DFT results

Crystal	Space group	Functional	Mean linear thermal expansion coefficient at 300 K from r2SCAN [ppm/°C]	Average linear thermal expansion coefficient from 300 to 1000 K calculated with r2SCAN [ppm/°C]	r2SCAN Grüneisen parameter γ at 300 K	Thermal pressure coefficient αK_T at 300 K calculated with r²SCAN [MPa/K]
BeMgSiO$_4$	R3, #146	r²SCAN, quasi-harmonic to first order	2.3	4.4	0.42	1.00
NiSc	Pm-3m, #221	r²SCAN, quasi-harmonic to first order	12.0	12.6	1.62	4.13